1. nickel monoxide (NiO) (#225): BEEF-vdW elastic stiffness coefficient c33 318 GPa, elastic stiffness coefficient c44 62.5 GPa, elastic stiffness coefficient c66 62.5 GPa; vs experimental value: C44 105 GPa
2. tetraberyllium boride (Be4B) (#129): r²SCAN elastic stiffness coefficient c33 326 GPa, elastic stiffness coefficient c44 182 GPa, elastic stiffness coefficient c66 117 GPa
3. LiI (Fm-3m): PBE elastic stiffness coefficient c33 33.2 GPa, elastic stiffness coefficient c44 14.3 GPa, elastic stiffness coefficient c66 14.3 GPa; vs experimental value: C44 14 GPa (rocksalt, 298 K, room-temperature data)
4. chalcopyrite copper aluminum sulfide: PBE elastic stiffness coefficient c33 113 GPa, elastic stiffness coefficient c44 48.6 GPa, elastic stiffness coefficient c66 47.9 GPa